r2SCAN ΔSCF run on Si, S-Te pair (S_Si–Te_Si), charge +2, atom: Te with 3 Si at 2.57 Å and 1 S at 3.22 Å, part of the defect (remark: such values missed their lab check, which had only other elements; one k-point can split like atoms by about 0.3 eV) finished: core-level Te 3d binding-energy shift (relative to Te on Si's site at charge +2) = -0.83 eV, initial-state part of the Te 3d shift (relative to Te on Si's site at charge +2) = -0.97 eV, final-state (screening) part of the Te 3d shift (relative to Te on Si's site at charge +2) = 0.14 eV